Calculated properties

According to harmonic transition-state theory on RPBE//rev-vdW-DF2, the reaction C2H6* → C2H5* + H* on Al/Co-terminated CoAl(110) (remark: the reactant is unbound in this method, so this means little) has a log10 of the forward rate constant in s⁻¹ (200 °C) of 3.3, a log10 of the forward rate constant in s⁻¹ (300 °C) of 4.7 and a log10 of the forward rate constant in s⁻¹ (400 °C) of 5.7.
At the ωB97X-D3(BJ) level, the Co(CO)3···HCl precursor complex on the gas-phase oxidative-addition pathway to CoHCl(CO)3 (multiplicity: doublet) shows a Cl-H distance (bond that the reaction breaks) of 1.28 Å, a Cl-H Mayer bond order (bond that the reaction breaks) of 0.95, a Co-Cl distance (bond that the reaction forms) of 2.37 Å, a Co-Cl Mayer bond order (bond that the reaction forms) of 0.35, a Co-H distance (bond that the reaction forms) of 2.96 Å and a Co-H Mayer bond order (bond that the reaction forms) of 0.00.
According to ωB97X-D3(BJ), gaseous CrI2⁺ (sextet, rearranged, cation of: chromium diiodide) has a harmonic wavenumber (mode 1 of 3 in ascending order) of 107 cm-1, a harmonic wavenumber (mode 2 of 3 in ascending order) of 228 cm-1 and a harmonic wavenumber (mode 3 of 3 in ascending order) of 286 cm-1.
According to DFT (LDA), t-phase ZrO2 (P42/nmc) doped with 12.5% Nb (cation-site basis) and 6.25% N (anion-site basis) (unstressed, disorder represented by a single Zr28Nb4O60N4 quasirandom cell) (remark: not checked against measurements) has a shortest edge of the pseudocubic cell of 5.024 Å, a middle edge of the pseudocubic cell of 5.029 Å and a longest edge of the pseudocubic cell of 5.126 Å.
According to HSE06-D3(BJ)//r2SCAN+rVV10, an inhibitor layer of acetic acid (bound by AcOH + OH* → C2H3O2* + H2O) on a-SiO2 (4.1 OH/nm²) (simulation cell cross-section 1.45 nm²) (remark: r2SCAN+rVV10 missed its lab check on layers' densities and losses; one patch of a glass that a learned potential made; the slab has a lower form) has a reaction energy per added molecule (from 0 to 0.7 per nm²) of -0.17 eV, a reaction energy per added molecule (from 0.7 to 1.4 per nm²) of 0.20 eV, a reaction energy per added molecule (from 1.4 to 2.1 per nm²) of 0.03 eV, a reaction energy per added molecule (from 2.1 to 2.8 per nm²) of 0.22 eV, a reaction energy per added molecule (from 2.8 to 3.4 per nm²) of 0.14 eV and a reaction energy per added molecule (from 3.4 to 4.1 per nm²) of 0.63 eV.
According to r2SCAN+rVV10, the reaction SiH2(NEt2)2 → SiH(NEt2)2* + H* (SiH2(NEt2)2 = bis(diethylamino)silane) on clean (0001) facet of Ru (simulation cell cross-section 1.57 nm²) (remark: not checked against measurements) has a reaction energy (from the separated reactants to the adsorbed products) of -4.44 eV.
According to r2SCAN + transition-state theory with a kT/h prefactor, Si DB with Si_2O backbonding near the HfSiO4/Si(001) interface (0.6 Å into the Si from interface 2, the lower (001) face of Si against HfSiO4, total charge 0, reaction: Si• + HF → Si-F + H) (remark: one path at one site in one model; the released atom ends up bonded, not free; not checked against measurements) has a log10 of the zero-point-corrected forward rate per second (at 125 °C) of -0.3, a log10 of the zero-point-corrected forward rate per second (at 400 °C) of 5.3, a log10 of the zero-point-corrected reverse rate per second (at 125 °C) of -10.8 and a log10 of the zero-point-corrected reverse rate per second (at 400 °C) of -0.9.
According to r2SCAN+rVV10, 1,2,4-triazole adsorbed on amorphous Si2N2O with 1.7 NH2, 3.4 OH and 3.4 NH per nm² (0.85 intact molecules per nm²) (remark: not checked against measurements; one small patch, and a learned potential made the glass; the surface is metastable, as it has a lower form) has an adsorption energy (negative if bound) of -0.86 eV.
At the DFT-PBEsol level, amorphous solid ScAl (generated by melt quenching) (remark: not fully relaxed; a learned potential made the glass) shows a typical distance from Al to the nearest Al of 2.65 Å, a typical distance from Al to the nearest Sc of 2.82 Å and a typical distance from Sc to the nearest Sc of 3.08 Å.
According to PBE0-D3(BJ)//ωB97X-D3(BJ), the gas-phase dissociation TiF4(NMe3) → TiF4 + NMe3 (remark: not checked against measurements) has a bond dissociation energy at 0 K of 0.90 eV.
According to LDA on r2SCAN+rVV10 geometries, a free-standing (001) film of 6 cation layers cut from antipolar orthorhombic (Pbca) ZrO2 (indexed on a 10.1 × 5.3 × 5.1 Å cell, with 5 H2O taken up on each face per 53 Å² cell) (remark: not checked against measurements; some molecules are loosely bound and turn easily; sensitive to the arrangement of H) has a magnitude of the difference between its faces' vacuum levels of 1.02 eV.
At the LAK on r2SCAN geometries level, an O atom (bonded to 3 In and 1 Zn at 1.95 to 2.30 Å) in amorphous InZnO_x (In/Zn = 1/1) (pristine structure from quench run 3) (remark: such values missed their lab check; a learned potential made the glass) shows a quadrupole coupling C_Q of ¹⁷O of -1.76 MHz.
According to DD-PBE0, interstitial O in amorphous InGaZnO4 (at a site where it rests at charge 0 as a peroxide ion, with O bonded to Zn at 1.97 Å, Zn at 2.02 Å, In at 2.52 Å, and O bonded to Ga at 1.92 Å, In at 2.23 Å, Fermi level at the conduction band minimum, against ½O2) (remark: a learned potential made the glass; not checked against measurements, and a related check on crystals missed; a single hole may be bound too weakly; one site in one model; a lower form of another sort isn't counted) has a formation energy (charge -1) of 0.19 eV.
According to LAK, CaCu5-type Cu5Sr [P6/mmm, no. 191] (remark: not checked against measurements) has a product ρλ of resistivity and mean free path (constant mean free path, along a) of 13.7 ×10⁻¹⁶ Ω m², a product ρλ of resistivity and mean free path (constant mean free path, along c) of 7.24 ×10⁻¹⁶ Ω m² and a product ρλ of resistivity and mean free path (constant mean free path, averaged over directions) of 10.6 ×10⁻¹⁶ Ω m².
According to r2SCAN ΔSCF on HSE06 geometries, an In atom (bonded to 5 O at 2.09 to 2.18 Å; 1.5 Å into the amorphous In3GaZn2O8 from the interface) in a stack of a-HfO2/a-In3GaZn2O8 stack (remark: atoms' shifts narrowly missed their lab check; one small model of the interface) has a core-level In 3d binding-energy shift (relative to the mean line inside the amorphous In3GaZn2O8) of 0.02 eV.
According to DD-PBE0, the F-for-O substitution in amorphous In-Zn oxide with 2 In to every 1 Zn (on a threefold-coordinated O site with In neighbors at 2.09, 2.09 and 2.12 Å in the pristine host) (remark: a learned potential made the glass; not checked against measurements; one site in one model) has a reaction energy of filling the O vacancy (negative if favourable) (from ½F2, charge 0 when empty and +1 when filled, Fermi level at the conduction band minimum) of -4.17 eV and a reaction energy of filling the O vacancy (negative if favourable) (from ½F2, charge +2 when empty and +1 when filled, Fermi level at the conduction band minimum) of -3.60 eV.